DFT results

Q: What does r²SCAN with independent particles and G0W0's gap, at 193 nm give for BaSi4O9 in P-6c2, no. 188 (gap: G0W0, wavelength: 193, thickness: 500)?
A: The index of refraction at λ = 193 nm (if hν is below the direct bandgap) is 1.69 and the birefringence at 193 nm (if below the direct band gap) is 0.016.